Q: What does r²SCAN give for a dilute Mo solute in L12 FeNi3 (Pm-3m) (remark: it replaces Fe; with a chemical potential of -0.51 eV for the replaced atom)?
A: The heat of solution from its element is 0.46 eV.